Compound & Case & Functional & Remark & Ga height above the topmost atoms of the clean surface [Å] & Shift of Ga from its lattice site [Å] & Ga–Si nearest-neighbour distance [Å] & Ga–Sc nearest-neighbour distance [Å] & Bader charge of the gallium atom [e] & Maximum host-atom displacement Δr_max [Å] \\
\hline
Ga in place of one Sc atom 2.6 Å below the Sc-terminated ScSi(010) surface & axes c < a < b & rev-vdW-DF2 & run without spin, though it may be magnetic & -2.84 & 0.22 & 2.64 & 3.22 & 0.05 & 0.16 \\